Tl2Ba5Mn5(SO4)12 (P2); r2SCAN+U; formation energy -2.04 eV per atom
CsCuTe (Cmcm); r2SCAN+rVV10; formation energy -0.61 eV per atom
cubic antiperovskite Sr3GeO (Pm-3m); r2SCAN+rVV10; formation energy -1.62 eV per atom
Zr7O13(TeO3) (P1); r²SCAN; formation energy -3.36 eV per atom
Ti9Si5Te2 (P2_1/c); GGA-PBEsol; formation energy -0.82 eV per atom
Y2Te5O13 (P-1); r2SCAN+rVV10; formation energy -1.91 eV per atom
Ca5Sn2 (Cccm); r²SCAN; formation energy -0.61 eV per atom
Bi5Ti2Ta15Nb2O54 (P1); r2SCANh; formation energy -2.81 eV per atom
AgIn5Se8 (Pmma); r2SCAN+rVV10; formation energy -0.64 eV per atom
ZrSiP (P4/nmm); r²SCAN; formation energy -0.87 eV per atom
Ta8Nb8PbSe7 (P4mm); r2SCAN+rVV10; formation energy -0.53 eV per atom
AgTh2Nb3O12 (C2/c); r²SCAN; formation energy -3.10 eV per atom